DFT results

Crystal	Space group	Method	Result
monoclinic Na2 O3 Te1	P2_1/c, #14	r2SCAN	bulk modulus divided by modulus of rigidity 1.55; longitudinal wave velocity 4.19 km s⁻¹; speed of sound (transverse waves) 2.47 km s⁻¹; average sound velocity 2.74 km s⁻¹; characteristic Debye temperature Θ 335 K; minimum lattice thermal conductivity κ_min 0.86 W/(m K)
monoclinic K3 Te6 U1 Y2	C2/m, #12	r2SCAN+rVV10	electron effective mass along the a axis 0.40 m_e; electron mass parallel to the b-axis 0.40 m_e; m_e* (⊥ ab) 0.73 m_e
tetragonal Ca1 Ga1 Pd2 Si1	P4/nmm, #129	r2SCAN	absolute value of the nuclear quadrupole coupling constant of gallium 14.1 MHz; highest zero-field quadrupole resonance frequency of the Ga nuclei 7.03 MHz; electric field gradient V_zz at Si -0.86 ×10²¹ V/m²; η_Q(Si) 0.00
tetragonal Hf2 In1 Ti1	P4/mmm, #123	r2SCAN	plasma energy ħω_p 2.35 eV; root mean square (RMS) electron velocity on the Fermi surface 3.68 ×10⁵ m/s; figure of merit ρ_0λ 36.5 ×10⁻¹⁶ Ω m²; ħω_p,min 1.97 eV; ħω_p (max) 2.51 eV; product of bulk resistivity and mean free path (ρ_0λ) along the optimal axis 32.3 ×10⁻¹⁶ Ω m²
hexagonal Hf1 Rh1 Sn1	P-62c, #190	r2SCAN	PDOS(E_F) of hafnium 5d orbitals per eV per atom of Hf 0.52; PDOS(E_F) of rhodium 4d orbitals per eV per atom of Rh 0.30; PDOS(E_F) of tin 5s orbitals per eV per atom of Sn 0.026; PDOS(E_F) of tin 5p orbitals per eV per atom of Sn 0.17
monoclinic C1 Ca1 N2	P2_1/c, #14	r2SCAN	average electron effective mass 1.70 m_e
triclinic C7H13Cl2Mo2NO6	P-1, #2	r2SCAN+rVV10	formation enthalpy -0.7 eV atom⁻¹
CoPt8Cu2	C2/m	r2SCAN	average atomic basin volume of cobalt from Bader analysis 9.7 Å³; average atomic basin volume of platinum from Bader analysis 16.0 Å³; average atomic basin volume of copper from Bader analysis 10.2 Å³
tetragonal Ga1 Rh1 Zr4	I422, #97	r2SCAN	per-atom electron population of the occupied Ga(4p) states 2.5; occupied Ga 4p band center relative to the Fermi level -2.34 eV
rhombohedral Br6 Na2 Np1 Rb1	R3, #146	HSE06	calculated minimum direct band gap 3.81 eV
tetragonal Al2 Au1 Zr2	P4/mbm, #127	r2SCAN	K_0 127 GPa
monoclinic Br1 I3 Pb3 S1	P2_1/m, #11	r2SCAN+rVV10	splitting of the top two valence bands 0.32 eV
AuBi2Sb2	C2/m	r2SCAN+rVV10	ε′(633 nm) -36; dielectric loss factor ε″ at 633 nm wavelength 13
triclinic C16H18ClN3O	P-1, #2	r2SCAN+rVV10	conduction-band density-of-states effective mass 5.5 m_e; N_c at 300 K 3.2e+20 cm⁻³; gap to the next-higher conduction band 0.04 eV; m_h* 4.2 m_e; valence band DOS mass 5.2 m_e; hole effective density of states (Nv) at 300 K 3e+20 cm⁻³
trigonal Pt1 S1 Se1	P3m1, #156	r2SCAN+rVV10	splitting of the top two valence bands 1.07 eV
monoclinic Ga9 La1 Pd3	C2/m, #12	r2SCAN	density of states at the Fermi level 0.33 per eV per atom
tetragonal Cr1 Nb5 Ru4	P4/mmm, #123	r2SCAN	formation enthalpy -0.2 eV atom⁻¹
monoclinic F13 K5 Zr2	C2/m, #12	r2SCAN	electric field gradient V_zz at Zr -4.70 ×10²¹ V/m²; η_Q(Zr) 0.98; absolute value of the nuclear quadrupole coupling constant of zirconium 20.0 MHz; highest zero-field quadrupole resonance frequency of the Zr nuclei 5.31 MHz
monoclinic Ca3 F1 P2	C2/c, #15	HSE06	calculated bandgap 1.9 eV
orthorhombic Ca1 In5 Rh6	Cmmm, #65	r2SCAN	density of states at the Fermi level 0.22 per eV per atom
cubic Ag1 Ir1 Sc1 Y1	F-43m, #216	r2SCAN	volume-normalised absorption cross-section of a small spherical particle in water over 400–700 nm 21 μm²/μm³; volume-normalised absorption cross-section of a small spherical particle in water over 700–1350 nm 8.9 μm²/μm³
monoclinic Ca2 Pd3 Sr2	C2/m, #12	r2SCAN	width of the energy range where the principal components of Re ε differ in sign 0.00 eV; mean interband ε″ (800–2500 nm) 27
orthorhombic Ni4 Si4 Ta3	Immm, #71	r2SCAN	plasma energy ħω_p 3.26 eV; root mean square (RMS) electron velocity on the Fermi surface 2.73 ×10⁵ m/s; figure of merit ρ_0λ 13.6 ×10⁻¹⁶ Ω m²; ħω_p,min 2.73 eV; ħω_p (max) 3.81 eV; product of bulk resistivity and mean free path (ρ_0λ) along the optimal axis 9.67 ×10⁻¹⁶ Ω m²
Rb5Ce2F12	C2/m	r2SCAN+U	μ_0M_s 0.030 T; spin polarization at the Fermi level 100 %